Computed values

Calculations on Au₅Sn₂Sb₂ (C2/m, no. 12) with GAM yield an electronic density of states near the Fermi level (within about 0.4 eV) of 0.405 states/eV per atom.

Calculations on a (001) slab of Au₄Cu₂Zn₃ (roughly 12 angstroms thick, using the ordered phase's crystallographic axes) with HISS yield a vacuum work function of 4.49 eV.

Calculations on CsHg₂GaSe₄ (I222, no. 23) with SevenNet-0 (machine-learned potential) yield a formation energy from the elements of -0.59 eV atom⁻¹.

Calculations on CuNiV₂O₇ (Cc, no. 9) with r2SCAN (remark: doubtful) yield a mh* (harmonic average over directions) of 2.104 m₀.

Calculations on the (101̄0) facet of YPo (Fm3̄m, no. 225) (thickness t = 3.8 Å) with r2SCAN yield an electronic density of states near the Fermi level (within about 0.2 eV) of 0.790 states/eV per atom.

Calculations on the (1 1 0) facet of Zn₃Al (P4/mmm, no. 123) (thickness t = 7.8 Å) with HSE06 yield a calculated E_gap of 0.00 eV.

Calculations on the (101̄1) facet of Ta₇V₆ (R3̄m, no. 166) (thickness t = 4.3 Å) with HSE06 yield a calculated E_gap of 0.00 eV.

With vdW-DF3-opt2, we obtain for Pt2Sn3 (P63/mmc) an electronic density of states near the Fermi level (within about 0.4 eV) of 0.349 states/eV per atom.

Calculations on a neutral Mg vacancy defect (Vac(Mg)) (next to 1 Ir, 3 Mg and 3 Pd) in Mg₆IrPd₂ (P3̄m1, no. 164) (36-atom supercell) with rev-vdW-DF2 yield an electronic density of states near the Fermi level (within about 0.4 eV) of 0.385 states/eV per atom.

With r2SCAN, we obtain for hcp Cu a unit-cell edge length a of 2.534 Å, a c-axis lattice parameter of 4.135 Å, a crystal density of 9.180 g/cm^3, a mean nearest-neighbor separation of 2.533 Å and an average distance d_avg from Cu to the 12 nearest atoms of 2.533 Å. As measured, Cu (fc cubic, Fm-3m) has a density of 8.96 g/cm³ (293 K).

With r²SCAN+SOC, we obtain for Ge incorporated on the Al sublattice (Ge(Al)) in A15 V₃Al (25% Ge substitution) an electronic density of states near the Fermi level (within about 0.4 eV) of 1.205 states/eV per atom, a net magnetic moment of the simulation cell (spin only) of 5.989 Bohr magnetons, a maximum atom-resolved spin moment of 0.412 Bohr magnetons and a maximum on-site orbital magnetic moment (absolute value) of 0.009 Bohr magnetons.

With PBEsol, we obtain for Ca incorporated on the Sr sublattice (Ca(Sr)) (site 1 of 2) in SrAuP (P6̄m2, no. 187) (substitution level 1/12) an electronic density of states near the Fermi level (within about 0.4 eV) of 0.211 states/eV per atom.